Calculated properties

crystal  system  theory  remark  net number of Ru atoms deposited per unit area per cycle at 300 °C [atoms/nm²]
thermal ALD recipe for Ru on Ru(10-15) (Ru(acac)3 dose, purge, H2O dose, purge)  doses: 10 Pa for 2 s then 100 Pa for 10 s, with 5 s purges, acac: acetylacetonate  a mean-field microkinetic model on optB88-vdW//rev-vdW-DF2 (worse than guessing on published processes)  this model missed its lab check; every site acts as a step edge in the model; the precursor already loosens a ligand as it lands; the model has no sink for the precursor's carbon, so any that stays limits growth; self-limited growth  3.0